Simulation summary

Cd1 Hg1 Mg2 Se4 in Pm, monoclinic, (100) in-plane biaxial strain of +1% / r²SCAN / distance from Hg to its farthest first-shell neighbor: 3.198 angstrom / ε⊥ (normal to the (100) plane): -0.841 %